First-principles data

r²SCAN predicts that the (010) face of CrCo$_2$ [Cmcm] (6.4 Å film) (remark: doubtful) has a workfunction of 4.9 eV. HSE12s gives the (110) face of ordered Ba$_{0.8}$Sr$_{0.2}$Zn [P4/mmm] (8.4 Å film) a workfunction of 2.5 eV. GGA-PBEsol predicts that the (110) face of MgSc$_5$Ir$_4$ [P4/mmm] (6.6 Å film) has a workfunction of 3.9 eV. HSE gives the (101) face of LaYAu$_4$ [P4/mmm] (10.4 Å film) a workfunction of 4.3 eV.